Computed values

formula & space group & system & functional & result \\
\hline
K2Sb2Al2O7 & P-3m1 & +2.4% shear strain between [1-100] and [0001] & DFT (PBEsol) & mean distance to the nearest neighbour 1.955 Å; shortest distance from K to its first shell of neighbours 2.846 Å; longest distance from K to its first shell of neighbours 3.004 Å \\
LaScNb$_{2}$O$_{8}$ & #82 & +3% uniaxial strain along [001], other dimensions held & DFT (PBEsol) & mean distance to the nearest neighbour 1.951 Å; shortest distance from Nb to its first shell of neighbours 1.873 Å; longest distance from Nb to its first shell of neighbours 1.877 Å \\
HfZrSnS6 & P3m1 & on the lattice of HfZrSnSe6 & PBE+D3(BJ) & mean distance to the nearest neighbour 2.593 Å; mean distance from the S site to its 3 nearest neighbours 2.593 Å \\
NbWMo$_{2}$Se$_{8}$ & #156 & -3% biaxial strain in the (0001) plane, other dimensions held & PBE+D3(BJ) & mean distance to the nearest neighbour 2.527 Å; shortest distance from W to its first shell of neighbours 2.523 Å; longest distance from W to its first shell of neighbours 2.523 Å \\
SnGeSeTe & - & 2D sheet, +1.6% uniaxial strain along a shortest lattice vector, other dimensions held & rev-vdW-DF2 & mean distance to the nearest neighbour 2.729 Å; height between the outermost atoms 8.668 Å; shortest distance from Sn to its first shell of neighbours 2.728 Å; longest distance from Sn to its first shell of neighbours 3.262 Å \\
chalcopyrite MgSiN$_{2}$ & #122 & +2.25% biaxial strain in the (001) plane, other dimensions held & DFT (PBE) & mean distance to the nearest neighbour 1.875 Å; shortest distance from N to its first shell of neighbours 1.781 Å; longest distance from N to its first shell of neighbours 1.781 Å \\
PtAu & #187 & +2.25% biaxial strain in the (0001) plane, other dimensions held & DFT (PBEsol) & mean distance to the nearest neighbour 2.846 Å; shortest distance from Au to its first shell of neighbours 2.846 Å; longest distance from Au to its first shell of neighbours 2.895 Å \\
Cs4H4Se3SO16 & P1 & +2.25% shear strain between [100] and [010] & DFT (PBEsol) & mean distance to the nearest neighbour 1.620 Å; shortest distance from S to its first shell of neighbours 1.450 Å; longest distance from S to its first shell of neighbours 1.578 Å \\
ordered Sc$_{0.6}$In$_{0.4}$N & #12 & +1% uniaxial strain along [001], other dimensions held & DFT (PBEsol) & mean distance to the nearest neighbour 2.241 Å; shortest distance from Sc to its first shell of neighbours 2.208 Å; longest distance from Sc to its first shell of neighbours 2.303 Å \\
NiMnSb & #119 & on the lattice of CuMnSb & DFT (PBEsol) & mean distance to the nearest neighbour 2.588 Å; mean distance from the Ni site to its 8 nearest neighbours 2.588 Å \\
HfW$_{2}$Ti$_{5}$C$_{8}$ & #12 & +1.12% shear strain between [010] and [001] & r2SCAN meta-GGA & mean distance to the nearest neighbour 2.164 Å; shortest distance from C to its first shell of neighbours 2.139 Å; longest distance from C to its first shell of neighbours 2.248 Å \\
ZrVN$_{2}$ & #59 & on the lattice of ZrTiN2 & DFT (PBE) & mean distance to the nearest neighbour 2.174 Å; mean distance from the V site to its 6 nearest neighbours 2.155 Å \\